DFT results

We ran DFT-r2SCAN on Ga3Al2P4As (R3m) (+1.5% biaxial strain in the (0001) plane) (remark: doubtful) and found that its electron effective mass is 0.36 mₑ.
We ran r2SCAN+rVV10 on rhombohedral CIn4Cl6O (R3m, rhombohedral) and found that its electron effective mass is 1.16 mₑ.
We ran r2SCAN+D4 on monoclinic C9H3Br2NO2S (C2/c, monoclinic) and found that its electron effective mass is 6.05 mₑ.
We ran DFT-PBEsol on monoclinic CdZn3S3Se (Cm, monoclinic) and found that its electron effective mass is 0.14 mₑ.
When rhombohedral Y3GaAl3P7 (R3m, rhombohedral) (on the lattice of In3GaAl3P7) is calculated with DFT-PBEsol, the electron effective mass is 1.07 mₑ.
We ran TASK on orthorhombic gallium(II) sulfide (Pnnm, orthorhombic) and found that its electron effective mass is 0.46 mₑ.
We ran GLLB-SC on hexagonal silica (P6222, hexagonal) (+0.8% uniaxial strain along [0001]) and found that its electron effective mass is 0.57 mₑ. Experimentally, SiO2 (amorphous) has an electron mass of 0.5 m_e (film, tunnelling effective mass, thermally grown thin oxide, Fowler-Nordheim tunnelling).
When monoclinic GeSi13 (Cm, monoclinic) is calculated with WC (remark: doubtful), the electron effective mass is 0.26 mₑ.